Computed values

[r²SCAN] tetragonal ScZr9Al2 (P4/mmm, no. 123): mass that the first step takes up as H2 = 0.14 %
[r²SCAN] D88 Zr5Si3: mass that the first step takes up as H2 = 0.19 %